| Crystal | Symmetry | Case | Method | Result | expt. |
|---|---|---|---|---|---|
| monoclinic GaPO4 | P21/c, No. 14 | carriers: electrons | HSE06 with spin-orbit coupling where it matters, over all directions | electron effective mass 0.56 mₑ | - |
| cubic SnO | P213, No. 198 | - | DFT-r2SCAN | magnetization M 0.00 μB per atom | - |
| trigonal Ca2Y2Hf4N7 | P-3m1, No. 164 | - | DFT-r2SCAN | cell volume per atom 14.0 Å³ per atom | - |
| monoclinic CuO | P21/c, No. 14 | - | r²SCAN+U+rVV10 | calculated energy gap 1.04 eV | - |
| Ba3Cu4 | R-3m | - | rev-vdW-DF2 | theoretical density 5.28 g/cm^3; formation energy with respect to competing phases -1 meV/atom; N(EF) 0.56 per eV per atom | - |
| orthorhombic TmNb3MoS8(001) slab | Cmcm, No. 63 | - | DFT-r2SCAN | surface energy γ 0.86 J/m^2 | - |
| monoclinic Li2Ga2W3TeO16 | P2, No. 3 | - | DFT-r2SCAN | cell volume per atom 10.6 Å³ per atom | - |
| tetragonal Sr2YFe3O8 | P4/mmm, No. 123 | - | r²SCAN+U | free energy of adsorption ΔG_ads of OH 1.41 eV; oxygen evolution overpotential η 1.06 V; Gibbs free energy change for converting adsorbed OH to adsorbed O 2.29 eV | - |
| hexagonal La7Au3 | P63mc, No. 186 | - | DFT-r2SCAN | heat of formation -0.57 eV per atom | - |
| K2PbSnBr2Cl4 | P1 | (111) surface | r²SCAN+rVV10 | surface energy γ 0.25 J/m^2 | - |
| hexagonal RbTaW2Se6 | P63/mcm, No. 193 | - | DFT-HSE06 | calculated energy gap 1.53 eV | - |
| orthorhombic ThRu2P2 | Pnma, No. 62 | - | r²SCAN+rVV10 | theoretical density 10.11 g/cm^3; formation energy with respect to competing phases -36 meV/atom; cohesive energy of the solid 6.52 eV per atom | - |
| AlB2-type LuB2(11-22) slab | - | - | DFT-r2SCAN | surface energy γ 2.45 J/m^2 | - |
| monoclinic TiP2O7 | P21/c, No. 14 | - | DFT-HSE06 | calculated energy gap 4.79 eV | - |
| trigonal Mg2GaB | P-3m1, No. 164 | - | DFT-r2SCAN | calculated energy gap 0.00 eV | - |
| hexagonal TiO2 | P6222, No. 180 | - | DFT-HSE06 | calculated energy gap 5.12 eV | TiO2 (anatase, I41/amd): band gap 3.2 eV (bulk) |